DFT results

bare GaAs (110) substrate, surface Ga atom (bonded to 3 As, and to O of the adsorbate; 0.5 Å below the adsorbate-free surface's top heavy atom) beside intact adsorbed EtOH, adsorption density 0.74 nm⁻² by r2SCAN+rVV10 → smallest bonded Ga–As distance 2.43 angstrom, longest Ga–As bond 2.45 angstrom, distance from surface Ga to the bonded O atom of the adsorbate 2.08 angstrom
bare In0.5Ga0.5As(110), surface Ga atom (bonded to 3 As; 0.8 Å below the surface's top heavy atom; one of 3 alike) by r2SCAN+rVV10 (remark: the alloy is an ordered stand-in) → smallest bonded Ga–As distance 2.42 angstrom, longest Ga–As bond 2.43 angstrom